Relaxed structures from a DFT study of these cases:
- Pt on Si's site with added H near the interface of SiO2 on Si0.75Ge0.25(001) strained to Si
- Pt on Si's site near the interface of SiO2 on Si0.75Ge0.25(001) strained to Si

They can include metastable forms and reference structures, such as a clean host or a free molecule. Learned potentials proposed many of the starting structures, and made any amorphous part.

A periodic cell (Ge20H7O69PtSi112, net moment 1 μB), relaxed in r2SCAN:
209
Lattice="10.8886 0 0 0 10.8886 0 0.5327 0.1803 30.2467" pbc="T T T"
O 2.809 8.199 0.149
O 8.324 2.71 0.243
Si 4.394 4.116 0.635
Si 1.65 7.104 0.589
Si 3.932 9.32 0.624
Si 1.276 1.283 0.707
Si 9.137 9.105 0.741
Si 7.245 1.568 0.758
Si 9.438 3.782 0.83
Si 7.447 7.38 0.753
Si 2.804 5.417 1.842
Si 5.575 8.204 1.937
Si 2.823 0.043 1.964
Si 5.678 2.772 2.048
Si 8.316 5.527 1.96
Si 0.09 8.206 1.96
Si 8.286 10.852 2.089
Si 0.042 2.612 2.173
Si 4.21 1.407 3.319
Si 1.494 4.075 3.314
Si 4.197 6.778 3.253
Si 1.465 9.557 3.335
Si 6.995 4.154 3.391
Si 9.693 6.81 3.369
Si 6.845 9.554 3.401
Si 9.608 1.28 3.513
Si 2.864 8.175 4.647
Si 2.87 2.764 4.704
Ge 5.528 5.45 4.737
Si 8.289 8.191 4.704
Si 8.305 2.759 4.774
Ge 0.133 5.417 4.754
Ge 0.12 10.823 4.834
Ge 5.502 10.914 4.782
Ge 1.514 1.399 6.144
Ge 1.529 6.838 6.124
Ge 6.936 6.844 6.14
Si 4.147 9.505 6.132
Ge 6.923 1.413 6.17
Si 4.184 4.082 6.15
Si 9.654 4.067 6.171
Si 9.605 9.479 6.182
Si 11.01 2.735 7.547
Si 5.539 2.759 7.544
Si 8.293 5.433 7.517
Si 2.865 5.453 7.536
Si 5.532 8.199 7.522
Si 10.995 8.155 7.526
Si 2.839 10.878 7.526
Si 8.288 10.889 7.538
Si 4.178 1.384 8.872
Si 9.629 1.383 8.901
Si 1.509 4.075 8.886
Si 6.934 4.088 8.893
Si 4.196 6.835 8.909
Si 9.643 6.793 8.877
Si 1.47 9.518 8.878
Si 6.908 9.539 8.884
Si 8.279 8.16 10.216
Si 2.876 2.749 10.272
Si 8.29 2.754 10.282
Ge 5.569 5.448 10.292
Ge 10.991 5.397 10.27
Si 2.835 8.205 10.276
Ge 5.523 10.912 10.267
Ge 10.994 10.878 10.274
Si 9.585 9.493 11.61
Ge 1.528 1.377 11.676
Ge 6.882 1.427 11.697
Si 4.209 4.08 11.697
Si 9.626 4.075 11.702
Ge 1.479 6.796 11.676
Ge 6.992 6.807 11.706
Si 4.162 9.569 11.678
Si 11.01 2.713 13.043
Si 10.895 8.137 12.995
Si 5.55 8.217 12.99
Si 8.229 10.837 12.974
Si 2.893 5.447 13.078
Si 2.867 10.919 13.132
Si 5.55 2.809 13.167
Si 8.428 5.508 13.156
Si 9.608 1.276 14.273
Si 1.419 9.44 14.278
Si 1.52 4.059 14.391
Si 4.259 6.887 14.39
Si 6.892 9.516 14.392
Si 4.187 1.44 14.537
Si 7.016 4.167 14.477
Pt 9.735 6.854 14.622
H 10.612 7.776 15.64
Si 10.905 10.724 15.593
Si 8.363 2.65 15.701
Si 2.762 8.145 15.693
Ge 5.783 5.728 15.836
Si 8.278 8.257 15.85
Ge 5.585 10.908 15.918
Si 3.023 2.997 15.985
Ge 11.103 5.311 15.972
O 1.102 0.852 16.301
Si 10.055 3.509 17.067
Si 4.227 4.631 17.118
Si 3.944 9.59 17.076
Si 9.408 9.786 17.147
Si 7.304 1.177 17.173
Si 1.831 6.562 17.183
Si 0.831 1.932 17.474
O 2.317 2.605 17.463
Ge 6.938 7.167 17.503
O 3.089 5.656 17.722
O 8.402 10.969 17.709
H 3.051 10.525 17.816
H 9.635 3.858 18.437
O 5.026 3.99 18.381
O 6.794 2.023 18.469
O 1.121 7.248 18.479
O 9.992 8.99 18.466
Si 5.325 8.554 18.611
O 0.392 1.115 18.799
Si 6.328 3.42 19.135
O 7.559 4.484 19.168
O 9.601 6.426 19.198
Si 10.636 7.69 19.2
Si 8.019 6.039 19.393
O 5.914 9.856 19.444
O 4.742 7.534 19.765
Si 10.957 1.207 20.378
O 5.862 3.126 20.638
O 9.361 1.157 20.716
O 11.036 8.135 20.705
O 0.689 2.599 20.882
Si 5.644 10.411 20.949
O 4.664 0.8 21.026
O 7.755 6.344 20.981
O 0.73 10.768 21.044
O 3.271 2.978 21.25
Si 4.558 7.675 21.375
Si 4.728 2.353 21.484
O 7.057 10.88 21.548
O 1.597 4.97 21.623
O 3.034 7.279 21.739
Si 10.944 9.431 21.668
Si 8.604 0.256 21.845
Si 1.789 3.351 21.788
O 4.939 9.203 21.779
O 9.366 9.719 21.922
O 5.517 6.671 22.192
Si 7.016 6.12 22.413
Si 2.332 6.071 22.555
O 6.998 4.562 22.878
O 5.218 2.534 23.02
O 0.796 9.144 23.065
O 8.717 1.007 23.264
O 1.515 2.83 23.29
O 3.482 5.245 23.343
O 7.688 6.983 23.609
O 1.34 6.664 23.677
Si 6.213 3.515 23.848
H 1.967 3.236 24.037
Si 0.662 8.025 24.218
O 10.014 7.707 24.501
Si 8.089 1.221 24.728
O 7.21 2.581 24.708
O 5.347 4.385 24.906
Si 3.921 5.13 24.884
Si 8.566 7.215 24.948
O 7.19 10.808 25.136
O 2.75 4.212 25.541
O 4.032 6.588 25.559
O 1.346 8.555 25.565
O 9.328 1.432 25.746
O 8.681 5.807 25.757
O 7.96 8.377 25.911
O 5.44 8.836 25.938
H 2.794 10.578 26.049
Si 6.883 9.567 26.145
O 0.754 2.702 26.382
Si 4.547 7.672 26.649
Si 2.137 9.424 26.674
Si 2.03 3.579 26.842
Si 10.155 2.239 26.868
O 9.348 3.608 27.215
Si 8.955 5.185 27.227
O 3.265 8.418 27.303
O 3.107 2.627 27.575
O 6.92 10.199 27.643
O 5.276 4.165 27.654
O 5.414 6.844 27.75
O 1.625 4.798 27.811
O 1.098 9.965 27.793
O 10.173 6.034 27.912
O 5.362 1.459 27.968
O 10.354 1.198 28.101
O 7.6 5.35 28.085
Si 4.558 2.831 28.251
Si 6.014 5.454 28.334
Si 6.148 0.245 28.715
Si 0.571 5.546 28.778
Si 11.019 10.776 28.803
O 9.905 9.756 29.407
O 1.368 6.753 29.5
O 5.098 10.205 29.53
H 7.699 7.331 29.563
O 7.216 0.948 29.696
O 4.409 3.125 29.839
O 10.909 4.471 29.844
O 5.743 5.382 29.938
H 2.328 2.407 29.962
O 0.947 0.347 30.115

A periodic cell (Ge20H7O69PtSi112, net moment 1 μB), relaxed in r2SCAN:
209
Lattice="10.8886 0 0 0 10.8886 0 0.5327 0.1803 30.2467" pbc="T T T"
O 2.835 8.201 0.15
O 8.349 2.714 0.248
Si 4.422 4.124 0.642
Si 1.675 7.108 0.591
Si 3.954 9.324 0.628
Si 1.299 1.285 0.713
Si 9.161 9.108 0.744
Si 7.269 1.573 0.762
Si 9.463 3.785 0.835
Si 7.473 7.381 0.756
Si 2.831 5.423 1.845
Si 5.602 8.208 1.937
Si 2.846 0.043 1.968
Si 8.343 5.529 1.964
Si 0.117 8.209 1.962
Si 5.704 2.777 2.053
Si 8.312 10.855 2.091
Si 0.07 2.617 2.178
Si 4.238 1.407 3.32
Si 1.525 4.077 3.316
Si 4.226 6.78 3.255
Si 1.492 9.556 3.34
Si 7.024 4.155 3.395
Si 9.726 6.81 3.37
Si 6.875 9.554 3.402
Si 9.636 1.282 3.514
Si 2.895 8.176 4.65
Si 2.9 2.764 4.704
Ge 5.557 5.451 4.738
Si 8.322 8.189 4.701
Si 8.335 2.76 4.775
Ge 0.165 5.416 4.755
Ge 0.147 10.824 4.836
Ge 5.532 10.914 4.782
Ge 1.545 1.399 6.143
Si 4.217 4.079 6.149
Ge 1.564 6.835 6.126
Ge 6.972 6.842 6.137
Si 4.181 9.504 6.133
Ge 6.954 1.411 6.169
Si 9.688 4.064 6.171
Si 9.636 9.475 6.182
Si 0.151 2.73 7.547
Si 5.571 2.756 7.545
Si 2.9 5.446 7.537
Si 8.33 5.433 7.513
Si 0.143 8.153 7.526
Si 5.572 8.195 7.519
Si 2.871 10.877 7.523
Si 8.317 10.882 7.535
Si 4.209 1.381 8.869
Si 9.666 1.363 8.897
Si 1.539 4.071 8.884
Si 6.978 4.082 8.889
Si 4.239 6.833 8.903
Si 9.678 6.791 8.876
Si 1.511 9.514 8.876
Si 6.941 9.535 8.889
Si 8.329 8.171 10.219
Si 2.903 2.741 10.267
Si 8.32 2.729 10.272
Ge 5.61 5.438 10.286
Ge 11.036 5.409 10.267
Si 2.88 8.196 10.265
Ge 5.547 10.905 10.269
Ge 11.021 10.856 10.275
Si 9.65 9.466 11.638
Ge 1.557 1.361 11.663
Ge 6.913 1.41 11.701
Si 9.679 4.05 11.669
Si 4.246 4.073 11.685
Ge 1.522 6.824 11.667
Ge 7.024 6.834 11.699
Si 4.191 9.561 11.683
Si 11.047 2.698 13.029
Si 2.934 5.452 13.048
Si 10.896 8.038 13.045
Si 5.586 8.224 13.005
Si 8.264 10.816 12.973
Si 8.385 5.401 13.088
Si 2.859 10.884 13.132
Si 5.545 2.774 13.16
Si 9.619 1.288 14.26
Si 1.394 9.416 14.285
Si 1.566 4.06 14.351
Si 4.277 6.892 14.384
Si 6.926 9.522 14.418
Si 4.178 1.414 14.528
Si 6.987 4.144 14.48
Pt 9.545 6.814 14.586
H 8.642 5.989 15.636
Si 10.899 10.738 15.59
Si 8.386 2.67 15.693
Si 2.801 8.188 15.68
Ge 11.118 5.364 15.827
Ge 5.785 5.749 15.85
Si 8.262 8.25 15.941
Ge 5.602 10.925 15.916
Si 3.036 2.988 15.971
O 1.078 0.884 16.299
Si 10.085 3.598 17.014
Si 4.21 4.639 17.103
Si 1.818 6.62 17.121
Si 3.94 9.642 17.088
Si 7.312 1.211 17.164
Si 9.418 9.819 17.166
Si 0.819 1.979 17.462
O 2.323 2.614 17.452
Ge 6.867 7.227 17.56
O 8.4 0.11 17.716
O 3.023 5.643 17.655
H 3.015 10.599 17.756
O 6.775 2.07 18.442
O 4.993 4.036 18.396
H 9.64 3.979 18.368
O 1.08 7.254 18.424
O 10.004 9.046 18.494
Si 5.264 8.59 18.653
O 0.357 1.176 18.788
Si 6.306 3.454 19.131
O 7.536 4.52 19.172
O 9.566 6.471 19.185
Si 10.625 7.713 19.189
Si 7.987 6.079 19.403
O 5.892 9.872 19.488
O 4.646 7.583 19.8
Si 10.943 1.23 20.373
O 5.85 3.131 20.631
O 9.35 1.173 20.724
O 11.058 8.137 20.69
O 0.679 2.614 20.897
O 7.75 6.372 20.998
Si 5.634 10.426 20.993
O 0.723 10.781 21.015
O 4.651 0.813 21.062
O 3.262 2.999 21.252
Si 4.527 7.7 21.415
Si 4.718 2.373 21.492
O 1.585 4.986 21.646
Si 10.95 9.439 21.647
O 7.052 10.897 21.582
Si 1.782 3.365 21.801
O 3.009 7.31 21.803
O 4.936 9.218 21.832
Si 8.607 0.259 21.853
O 9.369 9.719 21.895
O 5.499 6.676 22.191
Si 7.002 6.138 22.422
Si 2.312 6.081 22.59
O 6.998 4.576 22.874
O 5.209 2.562 23.025
O 0.802 9.154 23.045
O 8.746 0.989 23.28
O 1.518 2.837 23.302
O 3.469 5.252 23.363
O 7.661 6.996 23.628
O 1.312 6.668 23.709
Si 6.218 3.53 23.848
H 1.982 3.235 24.046
Si 0.649 8.051 24.213
O 9.991 7.76 24.478
Si 8.098 1.225 24.733
O 7.22 2.584 24.691
O 5.362 4.403 24.911
Si 3.929 5.135 24.898
Si 8.562 7.235 24.95
O 7.193 10.816 25.144
O 2.77 4.205 25.555
O 4.037 6.596 25.568
O 1.327 8.588 25.56
O 9.328 1.445 25.76
O 8.717 5.826 25.752
O 7.954 8.381 25.929
O 5.438 8.851 25.951
H 2.804 10.589 26.042
Si 6.884 9.577 26.154
O 0.763 2.704 26.394
Si 4.544 7.684 26.657
Si 2.136 9.444 26.667
Si 10.161 2.251 26.879
Si 2.04 3.58 26.853
O 9.36 3.625 27.219
Si 8.97 5.203 27.226
O 3.254 8.428 27.298
O 3.113 2.631 27.596
O 5.279 4.178 27.659
O 6.932 10.21 27.65
O 1.634 4.81 27.809
O 5.407 6.858 27.764
O 1.107 9.992 27.79
O 10.182 6.047 27.926
O 5.378 1.472 27.973
O 10.354 1.213 28.115
O 7.603 5.372 28.065
Si 4.569 2.84 28.26
Si 6.021 5.467 28.334
Si 6.162 0.258 28.721
Si 0.586 5.555 28.783
Si 11.028 10.791 28.809
O 9.923 9.761 29.411
O 1.388 6.759 29.505
O 5.113 10.218 29.536
H 7.726 7.328 29.567
O 7.233 0.958 29.7
O 4.432 3.132 29.849
O 10.932 4.475 29.847
O 5.769 5.387 29.94
H 2.356 2.406 29.968
O 0.959 0.358 30.121

A periodic cell (Ge20H7O69PtSi112, charge +1), relaxed in r2SCAN:
209
Lattice="10.8886 0 0 0 10.8886 0 0.5327 0.1803 30.2467" pbc="T T T"
O 8.335 2.691 0.249
O 2.819 8.178 0.158
Si 4.409 4.1 0.631
Si 1.661 7.083 0.593
Si 3.941 9.301 0.624
Si 1.286 1.259 0.706
Si 7.458 7.356 0.75
Si 9.145 9.084 0.737
Si 7.255 1.55 0.758
Si 9.453 3.76 0.829
Si 2.818 5.396 1.842
Si 5.587 8.181 1.931
Si 2.831 0.019 1.967
Si 5.687 2.752 2.049
Si 8.328 5.504 1.959
Si 0.097 8.183 1.962
Si 8.295 10.83 2.088
Si 0.057 2.59 2.173
Si 4.211 6.755 3.249
Si 4.221 1.383 3.317
Si 1.51 4.049 3.311
Si 1.474 9.532 3.335
Si 7.008 4.131 3.389
Si 9.704 6.781 3.371
Si 6.856 9.528 3.397
Si 9.621 1.255 3.508
Si 2.875 8.149 4.643
Si 2.881 2.736 4.704
Ge 5.539 5.426 4.733
Si 8.297 8.164 4.701
Si 8.319 2.733 4.769
Ge 0.147 5.383 4.752
Ge 0.128 10.797 4.831
Ge 5.512 10.886 4.778
Ge 1.525 1.367 6.141
Si 4.2 4.054 6.143
Ge 1.544 6.806 6.116
Ge 6.943 6.818 6.138
Si 4.155 9.478 6.129
Ge 6.936 1.383 6.16
Si 9.671 4.029 6.171
Si 9.616 9.449 6.176
Si 5.553 2.728 7.536
Si 2.878 5.42 7.529
Si 8.31 5.406 7.503
Si 11.011 8.123 7.515
Si 5.535 8.171 7.525
Si 2.849 10.847 7.527
Si 8.296 10.854 7.53
Si 0.133 2.689 7.554
Si 9.64 1.322 8.907
Si 4.188 1.355 8.863
Si 1.527 4.039 8.876
Si 6.958 4.056 8.872
Si 4.2 6.804 8.911
Si 9.658 6.765 8.863
Si 1.482 9.475 8.877
Si 6.909 9.518 8.88
Ge 11.012 5.371 10.249
Si 8.293 8.138 10.196
Si 2.891 2.716 10.266
Si 8.3 2.709 10.261
Ge 5.591 5.411 10.268
Si 2.84 8.173 10.289
Ge 11.009 10.808 10.294
Ge 5.522 10.887 10.272
Si 9.573 9.428 11.645
Ge 1.539 1.334 11.662
Ge 6.886 1.41 11.687
Si 9.661 4.018 11.657
Si 4.236 4.055 11.673
Ge 1.478 6.755 11.69
Ge 6.992 6.804 11.673
Si 4.165 9.539 11.69
Si 11.039 2.677 13.028
Si 10.869 8.025 13.049
Si 5.577 8.202 12.996
Si 8.238 10.833 12.967
Si 2.939 5.425 13.055
Si 8.456 5.457 13.057
Si 2.844 10.874 13.138
Si 5.562 2.799 13.159
Si 9.606 1.278 14.265
Si 1.582 4.017 14.344
Si 1.369 9.409 14.325
Si 4.273 6.882 14.384
Si 6.888 9.549 14.384
Si 4.185 1.424 14.535
Si 7.026 4.186 14.477
Pt 9.529 6.85 14.626
Si 10.882 10.755 15.631
Si 8.38 2.68 15.685
Si 2.802 8.176 15.686
Ge 0.279 5.362 15.785
Ge 5.791 5.744 15.849
H 10.02 7.784 15.931
Ge 5.606 10.929 15.925
Si 3.053 2.993 15.996
Si 8.249 8.384 15.95
O 1.069 0.93 16.279
Si 10.071 3.631 16.986
Si 4.215 4.66 17.133
Si 1.812 6.616 17.122
Si 3.959 9.623 17.083
Si 7.293 1.249 17.179
Si 9.388 9.899 17.238
Si 0.815 2.011 17.462
O 2.323 2.63 17.468
Ge 6.932 7.177 17.532
O 3.03 5.667 17.67
O 8.401 0.204 17.787
H 3.04 10.566 17.781
H 9.637 4.061 18.325
O 6.711 2.108 18.423
O 4.99 4.105 18.445
O 1.059 7.291 18.391
O 9.961 9.059 18.524
Si 5.323 8.586 18.633
O 11.204 1.197 18.763
Si 6.295 3.483 19.16
O 7.553 4.515 19.184
O 9.588 6.475 19.205
Si 10.626 7.735 19.204
Si 8.02 6.064 19.429
O 5.917 9.886 19.452
O 4.746 7.552 19.769
Si 10.94 1.253 20.365
O 9.354 1.201 20.734
O 5.857 3.142 20.655
O 11.085 8.16 20.691
O 0.697 2.637 20.851
O 4.664 0.816 21.037
O 7.764 6.365 21.009
Si 5.65 10.432 20.968
O 0.732 10.803 20.989
O 3.269 2.995 21.259
Si 4.564 7.686 21.387
Si 4.722 2.368 21.504
O 1.599 4.997 21.616
Si 10.967 9.467 21.646
O 7.065 10.899 21.555
O 3.039 7.296 21.738
Si 1.784 3.378 21.785
O 4.952 9.213 21.785
Si 8.613 0.274 21.855
O 9.384 9.739 21.884
O 5.519 6.674 22.193
Si 7.016 6.128 22.441
Si 2.33 6.093 22.558
O 7 4.566 22.888
O 5.217 2.542 23.034
O 0.814 9.189 23.045
O 8.729 0.995 23.285
O 1.485 2.849 23.277
O 3.471 5.261 23.349
O 7.68 6.992 23.633
O 1.331 6.7 23.663
Si 6.215 3.52 23.862
H 1.936 3.238 24.034
Si 0.665 8.069 24.202
O 10.01 7.763 24.472
Si 8.087 1.216 24.745
O 7.213 2.579 24.713
O 5.346 4.396 24.91
Si 3.913 5.13 24.89
Si 8.585 7.234 24.955
O 7.182 10.804 25.144
O 2.748 4.196 25.535
O 1.351 8.591 25.548
O 4.018 6.584 25.572
O 9.319 1.424 25.769
O 8.736 5.823 25.752
O 7.97 8.378 25.929
O 5.444 8.823 25.943
H 2.808 10.599 26.067
Si 6.883 9.56 26.152
O 0.755 2.686 26.383
Si 4.539 7.669 26.658
Si 2.142 9.442 26.673
Si 2.029 3.566 26.839
Si 10.156 2.235 26.88
O 9.358 3.612 27.22
Si 8.967 5.19 27.226
O 3.259 8.425 27.304
O 3.106 2.619 27.579
O 5.275 4.156 27.656
O 6.921 10.189 27.651
O 1.622 4.791 27.802
O 5.397 6.838 27.766
O 1.097 9.969 27.793
O 10.172 6.033 27.941
O 5.364 1.449 27.971
O 10.354 1.201 28.122
O 7.595 5.358 28.056
Si 4.559 2.821 28.25
Si 6.014 5.447 28.328
Si 6.148 0.237 28.717
Si 0.578 5.531 28.782
Si 11.017 10.77 28.806
O 9.907 9.743 29.409
O 1.381 6.733 29.508
O 5.1 10.196 29.537
H 7.71 7.301 29.562
O 7.217 0.935 29.701
O 4.414 3.112 29.842
O 10.93 4.449 29.85
O 5.764 5.363 29.938
H 2.344 2.377 29.959
O 0.944 0.325 30.129

A periodic cell (Ge20H7O69PtSi112, charge +1), relaxed in r2SCAN:
209
Lattice="10.8886 0 0 0 10.8886 0 0.5327 0.1803 30.2467" pbc="T T T"
O 2.838 8.204 0.151
O 8.353 2.722 0.252
Si 4.426 4.127 0.639
Si 1.677 7.111 0.584
Si 3.956 9.328 0.624
Si 1.301 1.286 0.708
Si 9.164 9.11 0.741
Si 7.274 1.578 0.756
Si 9.47 3.79 0.834
Si 7.479 7.382 0.754
Si 2.835 5.426 1.84
Si 5.607 8.211 1.932
Si 2.85 0.047 1.967
Si 8.351 5.535 1.967
Si 0.121 8.214 1.958
Si 5.711 2.782 2.051
Si 8.318 10.86 2.086
Si 0.077 2.62 2.176
Si 4.232 6.783 3.247
Si 4.245 1.411 3.314
Si 1.534 4.08 3.311
Si 1.498 9.558 3.336
Si 7.032 4.159 3.392
Si 9.736 6.817 3.37
Si 6.881 9.558 3.395
Si 9.642 1.284 3.508
Si 2.903 8.178 4.644
Si 2.91 2.768 4.701
Ge 5.565 5.456 4.731
Si 8.33 8.2 4.699
Ge 5.54 0.031 4.776
Si 8.345 2.763 4.771
Ge 0.176 5.417 4.75
Ge 0.153 10.827 4.83
Ge 1.555 1.397 6.132
Si 4.231 4.082 6.144
Ge 1.576 6.835 6.12
Ge 6.984 6.844 6.125
Si 4.19 9.507 6.123
Ge 6.963 1.417 6.163
Si 9.702 4.064 6.164
Si 9.642 9.489 6.183
Si 0.165 2.728 7.541
Si 5.583 2.76 7.544
Si 2.916 5.447 7.532
Si 8.342 5.433 7.501
Si 0.15 8.155 7.512
Si 5.588 8.202 7.504
Si 2.882 10.879 7.514
Si 8.324 10.903 7.543
Si 4.219 1.381 8.861
Si 9.678 1.385 8.909
Si 1.561 4.061 8.872
Si 7 4.085 8.885
Si 4.266 6.837 8.887
Si 9.687 6.792 8.858
Si 1.517 9.514 8.858
Si 6.945 9.546 8.879
Ge 11.052 5.403 10.237
Si 2.903 8.201 10.232
Si 8.332 8.171 10.195
Si 2.92 2.735 10.269
Si 8.338 2.759 10.3
Ge 5.631 5.436 10.279
Ge 5.554 10.913 10.272
Ge 11.031 10.851 10.264
Ge 1.575 6.794 11.611
Si 9.643 9.462 11.615
Ge 1.558 1.352 11.653
Ge 6.931 1.413 11.703
Si 4.275 4.07 11.676
Si 9.711 4.098 11.697
Ge 7.033 6.855 11.693
Si 4.186 9.56 11.668
Si 10.935 7.998 12.943
Si 11.057 2.692 13.023
Si 2.957 5.438 13.038
Si 5.566 8.218 12.992
Si 8.269 10.801 12.976
Si 8.439 5.5 13.122
Si 2.847 10.865 13.122
Si 5.588 2.8 13.162
Si 9.619 1.287 14.249
Si 1.596 4.036 14.331
Si 1.381 9.366 14.287
Si 4.28 6.881 14.385
Si 6.888 9.523 14.401
Si 4.192 1.411 14.508
Si 7.037 4.185 14.514
Pt 9.619 6.927 14.592
Si 10.881 10.718 15.567
Si 8.402 2.663 15.705
Si 2.808 8.169 15.692
Ge 11.148 5.347 15.779
Ge 5.774 5.747 15.869
Ge 5.587 10.925 15.916
Si 3.045 2.958 15.964
H 8.778 6.477 15.96
Si 8.131 8.2 15.955
O 1.045 0.853 16.303
Si 10.102 3.61 17.004
Si 4.214 4.598 17.106
Si 1.829 6.591 17.127
Si 3.916 9.657 17.088
Si 9.418 9.754 17.13
Si 7.313 1.186 17.158
O 2.325 2.575 17.433
Si 0.812 1.962 17.46
Ge 6.787 7.218 17.63
O 3.021 5.598 17.652
H 2.975 10.622 17.716
O 8.375 10.919 17.653
H 9.661 4.018 18.349
O 5.011 3.984 18.38
O 1.072 7.196 18.426
O 10.016 8.998 18.447
O 6.811 2.036 18.451
Si 5.199 8.61 18.689
O 11.212 1.179 18.783
Si 6.319 3.417 19.139
O 7.536 4.5 19.168
O 9.544 6.453 19.169
Si 10.62 7.678 19.187
Si 7.974 6.056 19.427
O 5.854 9.88 19.507
O 4.566 7.607 19.818
Si 10.933 1.226 20.379
O 5.855 3.1 20.633
O 9.341 1.172 20.731
O 11.042 8.127 20.676
O 0.687 2.604 20.89
O 7.748 6.357 21.011
Si 5.616 10.425 21.025
O 0.712 10.766 20.997
O 4.627 0.806 21.091
O 3.264 3.014 21.241
Si 4.494 7.701 21.443
Si 4.708 2.37 21.505
Si 10.939 9.429 21.642
O 7.043 10.898 21.585
O 1.571 4.98 21.662
Si 1.782 3.36 21.804
O 2.982 7.313 21.842
Si 8.6 0.255 21.862
O 4.93 9.211 21.861
O 9.358 9.712 21.883
O 5.484 6.661 22.17
Si 6.984 6.13 22.435
Si 2.291 6.072 22.618
O 6.986 4.568 22.876
O 5.196 2.566 23.035
O 0.795 9.136 23.033
O 8.745 0.978 23.289
O 1.528 2.81 23.297
O 3.458 5.247 23.376
O 7.632 6.996 23.637
O 1.286 6.653 23.733
Si 6.211 3.526 23.859
H 1.984 3.206 24.048
Si 0.628 8.049 24.217
O 9.965 7.775 24.463
Si 8.093 1.218 24.742
O 7.215 2.579 24.692
O 5.362 4.406 24.92
Si 3.923 5.13 24.91
Si 8.547 7.236 24.953
O 7.184 10.811 25.145
O 2.77 4.188 25.56
O 4.026 6.591 25.578
O 1.302 8.596 25.56
O 8.719 5.827 25.75
O 9.319 1.441 25.771
O 7.94 8.375 25.938
O 5.425 8.853 25.955
H 2.796 10.589 26.028
Si 6.872 9.575 26.158
O 0.756 2.701 26.399
Si 4.531 7.687 26.662
Si 2.125 9.449 26.661
Si 10.153 2.253 26.885
Si 2.032 3.576 26.859
O 9.354 3.629 27.224
Si 8.963 5.206 27.226
O 3.237 8.43 27.296
O 3.102 2.631 27.614
O 5.263 4.187 27.664
O 6.926 10.212 27.653
O 1.626 4.816 27.802
O 5.394 6.867 27.774
O 1.104 10.006 27.789
O 10.172 6.051 27.935
O 5.378 1.48 27.972
O 10.346 1.222 28.129
O 7.593 5.379 28.059
Si 4.563 2.844 28.263
Si 6.012 5.475 28.332
Si 6.161 0.266 28.718
Si 0.582 5.561 28.779
Si 11.025 10.797 28.809
O 9.923 9.763 29.411
O 1.388 6.765 29.502
O 5.112 10.229 29.539
H 7.733 7.321 29.567
O 7.233 0.965 29.699
O 4.436 3.13 29.857
O 10.942 4.482 29.853
O 5.771 5.392 29.943
H 2.36 2.407 29.966
O 0.955 0.357 30.128
